Ca1 P1 Ru2 Si1 (I4mm)
functional: revTPSS
energy of formation: -0.8 eV per atom

CaAg2Se4 (I41/a)
functional: DFT (PBEsol)
density of states within about 0.4 eV of the Fermi level: 0.310 states/eV per atom
shear modulus (Hill average): 8.83 GPa
Young's modulus (Hill average): 24.79 GPa
elastic constant C11: 52.81 GPa
elastic constant C12: 28.22 GPa
elastic constant C13: 54.72 GPa

CuPbAsO4 (P-1), +1.5% biaxial strain in the (001) plane
functional: DFT (r2SCAN)
energy relative to the unstrained cell: 1.879 meV/atom
mean in-plane stress, positive in tension: 1.271 GPa

C2 Si1 Ti1 (R3m), under uniaxial strain of +1% in the [0001] direction
functional: rSCAN
energy relative to the unstrained cell: 1.215 meV/atom
uniaxial stress, positive in tension: 3.416 GPa

hexagonal ZrO (P-62m), +0.8% uniaxial strain along [1-100]
functional: hybrid DFT (HSE06)
lowest optical phonon at the zone centre (negative if imaginary): 195.0 cm⁻¹

B2 RuAl, +1% biaxial strain in (110), no Poisson relaxation
functional: DFT (r2SCAN)
density of states within about 0.2 eV of the Fermi level: 0.783 states/eV per atom
mean Fermi velocity: 5.671 10⁵ m/s
Drude plasma energy (mean over directions): 7.865 eV
resistivity times mean free path, ρλ (mean over directions): 5.662 10⁻¹⁶ Ω m²
energy relative to the unstrained cell: 4.291 meV/atom
mean in-plane stress, positive in tension: 4.982 GPa

Al2 As1 In2 P3 (P4̄m2), under uniaxial strain of -1.5% in the [110] direction
functional: mBEEF
volume: 23 Å³ per atom

Al1 Ir1 S1 (Pmn2₁)
functional: PET-OMat-S (machine-learned potential)
lowest optical phonon at the zone centre (negative if imaginary): 91.12 cm⁻¹
mean lattice thermal conductivity at 300 K: 20.06 W/(m K)
mean lattice thermal conductivity at 300 K with a single isotope of each element: 20.31 W/(m K)

Ag1 As1 In2 Te2 (I4̄m2)
functional: DFT (PBEsol)
bulk modulus: 48 GPa

As1 Mg1 Na1 O4 (I4̄)
functional: r²SCAN-L
energy of formation: -2.0 eV per atom

Au1 Cd1 Ga1 La1 (F4̄3m)
functional: DFT (PBEsol)
density of states within about 0.2 eV of the Fermi level: 0.394 states/eV per atom
shear modulus (Hill average): 21.03 GPa
Young's modulus (Hill average): 57.91 GPa
elastic constant C11: 103.7 GPa
elastic constant C12: 65.65 GPa
elastic constant C44: 22.49 GPa

Ag3 Au1 Se1 Te1 (R3), biaxial ε∥ = -0.8%, (0001) plane
functional: revTPSS
volume: 23 Å³ per atom

Mg1 Sn1 Zn1 (P6₃mc)
functional: DFT (PBEsol)
bulk modulus: 55 GPa

Ga5 In1 P3 Sb3 (P3m1)
functional: DFT (PBEsol)
remark: without LO-TO splitting
top optical phonon: 347 cm⁻¹

AgZnNO4 (I-4)
functional: MACE-MPA-0 (machine-learned potential)
energy of formation: -0.5 eV per atom

Cs2MgPbSeS3 (Cm)
functional: DFT (PBEsol)
remark: doubtful
static permittivity: 9

As5 In6 Sb1 (Cm)
functional: DFT (r2SCAN)
energy of formation: -0.2 eV per atom

Cu2 Hg1 Se4 Ti1 (I4̄2m)
functional: DFT (r2SCAN)
lowest optical phonon at the zone centre (negative if imaginary): 34.89 cm⁻¹

Al5 Ir4 Mo1 (P4/mmm)
functional: DFT (PBEsol)
energy of formation: -0.7 eV per atom

Al1 As3 Ga3 P1 (Pmm2)
functional: DD-r²SCANH
computed smallest direct gap: 1.942 eV

Ba1 La1 Te2 (P4/mmm)
functional: DFT (r2SCAN)
energy of formation: -1.9 eV per atom

Ag1 La1 Mo2 O8 (I4̄), biaxial ε∥ = -1.5%, (001) plane
functional: hybrid DFT (HSE06)
computed band gap: 3.9 eV

Ru3 Sc1 Ta2 (P4/mmm)
functional: DFT (PBEsol)
resistivity at 300 K: 50 μΩ cm

ZrV3C4 (Pm-3m)
functional: hybrid DFT (HSE06)
density of states within about 0.2 eV of the Fermi level: 0.404 states/eV per atom
shear modulus (Hill average): 211.6 GPa
Young's modulus (Hill average): 513.3 GPa
elastic constant C11: 611.8 GPa
elastic constant C12: 141.2 GPa
elastic constant C44: 197.1 GPa